Calculated properties

formula & symmetry & theory & remark & magnetic moment per atom [μB/atom] \\
\hline
La$_{4}$Gd$_{2}$O$_{9}$ & C2/m & DFT-HSE06 & the magnetic order is undecided & 0.00 \\
Mg$_{3}$Hg$_{2}$Be$_{5}$F$_{20}$ & I4$_{1}$/amd & DFT-r2SCAN & - & 0.00 \\
Na4CaPd15 & P4/mmm & DFT-r2SCAN & the magnetic order is undecided & 0.11 \\
Mg$_{26}$O$_{25}$ & P4/mmm & DFT-r2SCAN & - & 0.00 \\
AgAu$_{2}$TaTe$_{4}$ & Pma2 & r²SCAN+rVV10 & - & 0.00 \\
CrSi2-type WAl$_{2}$ & - & DFT-r2SCAN & - & 0.00 \\
Ti5SiSb3 & P63/mcm & DFT-PBEsol & - & 0.00 \\
Al6SnO11 & C2/m & DFT-r2SCAN & - & 0.00 \\
WB$_{2}$S$_{4}$ & P$\bar{6}$m2 & HSE06+D3 & - & 0.00 \\
La$_{2}$FeGaO$_{6}$ & R32 & DFT-HSE06 & - & 0.00 \\
BeZnAsI & P3m1 & r²SCAN+rVV10 & - & 0.00 \\
CdIn$_{2}$N$_{2}$ & P6$_{3}$/mmc & DFT-r2SCAN & - & 0.00 \\
HfNi$_{3}$ & P6$_{3}$/mmc & DFT-r2SCAN & - & 0.00 \\
Y3GaN2 & P63/mmc & DFT-r2SCAN & - & 0.00 \\
K$_{2}$Gd$_{2}$Y$_{2}$O$_{3}$NI$_{5}$ & C2/m & HSEsol & the magnetic order is undecided & 0.00 \\
SrCuGa & Pnma & DFT-r2SCAN & - & 0.00 \\
NiFeHfTi$_{2}$Mo$_{17}$S$_{39}$ & P1 & DFT-r2SCAN & the magnetic order is undecided & 0.08 \\
Sc$_{6}$Ge$_{2}$VS$_{6}$ & Fm$\bar{3}$m & DFT-r2SCAN & - & 0.00 \\
Mg$_{3}$Pd$_{20}$Si$_{6}$ & Fm$\bar{3}$m & DFT-r2SCAN & - & 0.00 \\
SrYZr$_{8}$C$_{3}$N$_{7}$ & P2/m & DFT-PBEsol & - & 0.00 \\
Li$_{6}$Zn$_{3}$Ga$_{2}$WS$_{12}$ & P222 & DFT-r2SCAN & - & 0.00 \\
Zr$_{19}$VSb$_{12}$N$_{3}$Te & P312 & DFT-r2SCAN & - & 0.00 \\
Mg$_{24}$Zn$_{4}$CrV$_{3}$O$_{32}$ & I4/mmm & r²SCAN+U & the magnetic order is undecided & 0.02 \\
Rh$_{6}$In$_{3}$BiS$_{4}$ & P2/m & DFT-HSE06 & - & 0.00 \\